Simulation summary

Task: estimate the PBEsol result for Lu2HfZrN2O4 (C2).
Answer: directionally averaged hole effective mass (harmonic mean) 1.023 m_0, Hill shear modulus 85.39 GPa, modulus of elasticity (Hill average) 219.3 GPa, isotropic Poisson ratio (VRH) 0.284 and longitudinal wave speed cL in a polycrystal 5.518 km s⁻¹

Q: What does HSE06 give for Cu₂O₃ (copper(III) oxide) (#43) (remark: doubtful)?
A: The directionally averaged hole effective mass (harmonic mean) is 6.945 m_0.

Q: What does r2SCAN+SOC give for Hg₃BeS₄ (#215)?
A: The directionally averaged hole effective mass (harmonic mean) is 2.075 m_0.

Q: What does r²SCAN give for BeGePAs (#9)?
A: The directionally averaged hole effective mass (harmonic mean) is 0.231 m_0.

Q: What does r²SCAN give for Sr3HgF8 (Pm-3m)?
A: The directionally averaged hole effective mass (harmonic mean) is 2.661 m_0, the Hill shear modulus is 30.08 GPa, the modulus of elasticity (Hill average) is 80.42 GPa, the maximum zone-centre vibrational frequency of the computational cell is 359.0 cm^-1, the mixing energy relative to SrF₂ and HgF₂ in the Fm3̄m structure is 8.007 meV atom⁻¹ and the isotropic Poisson ratio (VRH) is 0.337.

Task: estimate the mBJ result for MgGeAs₂ (magnesium germanium arsenide) (#33).
Answer: directionally averaged hole effective mass (harmonic mean) 0.323 m_0

Q: What does WC give for CdNa₂Cl₂Br₂ (#139)?
A: The directionally averaged hole effective mass (harmonic mean) is 1.532 m_0.

Task: estimate the r²SCAN result for MnPb₂TeO₆ (#225) (remark: not the ground state; doubtful).
Answer: directionally averaged hole effective mass (harmonic mean) 0.784 m_0